Calculated properties

Calculations on bulk diffusion of Ag in Ir with DFT (r2SCAN) (remark: this method missed its lab check) yield an Em of the substitutional Ag–Ir vacancy pair of 2.58 eV.